Calculated properties

According to hybrid DFT (HSE06), the (10-10) face of Ru5Ni [R32] (6.6 Å film) (remark: doubtful: it includes the strain energy of another functional's geometry) has a γ_surf of 3.35 J/m2.
According to hybrid DFT (HSE06), the (11-20) face of Ge3SeTe2 [P3m1] (8.2 Å film) (remark: doubtful: it includes the strain energy of another functional's geometry) has a γ_surf of 0.23 J/m2.